With DFT (r2SCAN), we obtain for Al₄Au₈Sr in I4/mmm, no. 139 an ε_1 at 633 nm of -14 and an optical dielectric constant (imaginary part, 633 nm) of 15.